DFT results

Compound & System & Functional & Remark & Jump distance [angstrom] & max net atomic shift over the hop (glass atoms only) [angstrom] & ETS − E(shallower site) for that single hop at coarser settings [eV] & Single-hop migration barrier from the deeper site (coarser settings) [eV] \\
\hline
organosilica glass (SiCOH) with Si:CH3 = 3:2 (model composition Si27C18O45H54) & one HF molecule, at one supercell's bottleneck, with a closest H–H contact of 2.10 Å and its centre 1.93 Å from the nearest atom of the empty host & r2SCAN+rVV10 & the glass is a bond-switching model; the gas only turns or shifts at the saddle & 0.7 & 0.8 & 0.03 & 0.11 \\
HfSiO4 with an amorphous structure & one H2O molecule, in the ring of 7 Si and 7 O forming one cell's limiting constriction, whose centre lies 2.25 Å from the nearest atom of the undistorted network, shortest contact 2.01 Å for H···O & r2SCAN+rVV10 & a learned potential made the glass; for the intact gas, which may also react with the glass; one of the path's saddles is unconfirmed, so the barrier may be too low; a lower path may be missing & 3.4 & 0.8 & 0.06 & 0.64 \\
organosilicate glass (SiCOH) with CH2 as a quarter of its bridges (modelled as Si32C16O48H32) & one H2 molecule, at one cell's bottleneck, in a ring of 9 Si, 1 C and 8 O atoms, centred 2.17 Å from the nearest atom of the undisturbed glass, closest contact H to H 2.06 Å & r2SCAN+rVV10 & the glass is a bond-switching model & 5.7 & 0.0 & 0.40 & 0.45 \\
SiO2 glass with six Si atoms per OH group (represented by Si36O75H6) & one He atom, diffusion bottleneck in one simulation cell, ring of 11 Si + 11 O, center 1.54 Å from the nearest unperturbed host atom, closest contact d(He–H) = 1.78 Å & r2SCAN+rVV10 & the glass is a bond-switching model & 3.1 & 0.3 & 0.03 & 0.23 \\
a-SiBCN containing 8 at.% H (Si28B24N54C8H10 cell) & one Ne atom, at the limiting constriction of one cell, ringed by 6 Si, 3 B, 2 C and 7 N atoms, centre 1.53 Å from the nearest atom of the unperturbed matrix, nearest contact Ne–H at 1.89 Å & r2SCAN+rVV10 & the glass is a bond-switching model & 8.1 & 0.0 & 0.52 & 0.53 \\
low-density non-crystalline SiO2 & one He atom, in the ring of 9 Si and 9 O forming one cell's limiting constriction, whose centre lies 2.86 Å from the nearest atom of the undistorted network, shortest contact 2.88 Å for He···O & r2SCAN+rVV10 & the glass is a bond-switching model & 3.5 & 0.0 & 0.01 & 0.03 \\
hydrogenated amorphous silicon carbon nitride (SiCN:H) with 21 at.% H (model composition Si46N32C26H28) & one H2 molecule, one cell's permeation bottleneck, inside a 6 Si/4 C/2 N ring, center 1.34 Å from the nearest original glass atom position, tightest contact 1.66 Å from H to H & r2SCAN+rVV10 & the glass is a bond-switching model; for the intact gas, which may also react with the glass & 2.4 & 0.9 & 0.26 & 0.69 \\
amorphous silicon oxycarbide with 9% C and no H (modelled as Si42C10O64) & one Xe atom, at one cell's bottleneck, in a ring of 9 Si and 9 O atoms, centred 2.46 Å from the nearest atom of the undisturbed glass, closest contact Xe to O 2.73 Å & r2SCAN+rVV10 & the glass is a bond-switching model & 6.7 & 0.1 & 1.10 & 1.84 \\